free-standing (001) slab of polar orthorhombic (Pca21) ZrO<sub>2</sub> with 6 cation layers, polarization axis c, 1×2 in-plane supercell with 2 H⁺ bound to the negatively poled face and 2 OH⁻ to the positively poled face, 1 Sn replacing Zr per 53 Å² in the latter's outermost cation layer
functional: PBEsol on r²SCAN+rVV10 geometries
remark: the same calculation in r2SCAN+rVV10 missed its lab check
segregation energy from the film's middle (negative if favorable): -0.465 eV per Sn